triclinic Cd<sub>2</sub>Hg<sub>4</sub>SeS<sub>5</sub> [#1] | SOGGA11 | mixing enthalpy with respect to Cc CdHg<sub>2</sub>Se<sub>3</sub> and Cc CdHg<sub>2</sub>S<sub>3</sub> 3.940 meV per atom